DFT results

formula; case; theory; closest Ru-Cu approach [Å]; net atomic charge of the Ru solute from Bader analysis [e]; normal expansion relative to the clean grain boundary [Å]
ruthenium impurity at the Σ5 (310)[001] symmetric tilt boundary in fcc copper; substituting for Cu, 1.24 solute atoms per nm²; DFT-r2SCAN; 2.62; -0.04; 0.01